First-principles data

compound	case	method	remark	initial-state O 1s binding-energy shift (relative to its element's mean in the defect-free film) [eV]	initial-state O 1s binding-energy shift (relative to the same atom without the defect) [eV]
amorphous InGaZnO₄	O atom (bonded to 1 In and 2 Ga; to 2 In and 2 Ga without the defect; 3.73 Å from the defect) at an O vacancy (charge +2; the missing O was bonded to 3 In and 1 Zn; nearest metals Zn at 1.7 Å, In at 2.2 Å, In at 2.3 Å, Ga at 3.1 Å and Ga at 3.3 Å)	DFT (r2SCAN)	not checked against measurements; a learned potential made the glass; includes a lasting rearrangement of the glass; without the cell's charged background, about 0.2 eV higher per unit of positive charge; with the core hole its sign may differ	0.40	-0.21